First-principles data

G0W0@HSE06 with spin-orbit coupling gives LiHgAs in Pnma (start: HSE06) an energy margin of the topological classification (G0W0) of 0.21 eV, an E_inv (G0W0, negative for inverted bands) of 0.21 eV and a lasting inversion energy E_inv at the G_0W_0 level of 0.21 eV. r2SCAN+U predicts that Ti3SiO8 in P21/m has an atomic volume of 10.5 Å³/atom. r2SCAN+rVV10 predicts that the (311) surface of BaHgSnTe4 in Fdd2 has a surface formation energy of 0.42 J/m^2. DFT-r2SCAN gives LiInTh2N4 in Cmmm an atomic volume of 15.2 Å³/atom. DFT-r2SCAN gives ordered Fe3Ge0.5Si0.5 in P4/mmm a D_calc of 7.78 g/cc, an energy relative to competing phases of 36 meV per atom, a cohesive energy of 4.68 eV per atom and a DOS(EF) of 0.63 per eV per atom. DFT-r2SCAN gives HfTi2Ge3F18 in P-1 an atomic volume of 17.7 Å³/atom. r2SCAN+U gives TiRu2O6 in Pnnm a bulk modulus B of 247 GPa. DFT-r2SCAN gives Bi8Ni12O37 in P23 an enthalpy of formation of -1.01 eV per atom.